HSE06 predicts that the (111) surface of tungsten dioxide (space group Fm-3m, #225) (14.1 Å thin film) has a calculated VBM–CBM gap of 0.00 eV.

r²SCAN+SOC gives the (10-10) surface of HfNb2C3 (space group P-3m1) (11.0 Å film) a calculated VBM–CBM gap of 0.00 eV.

evGW@r²SCAN gives Tl2MnBr4Cl2 (space group I4/mmm, #139) a calculated VBM–CBM gap of 2.48 eV.

PBEsol predicts that a (001) film of KNaZnSe2 (about 8 Å thick (on the ordered crystal's own axes), with Te for the outermost Se) has a calculated VBM–CBM gap of 1.91 eV.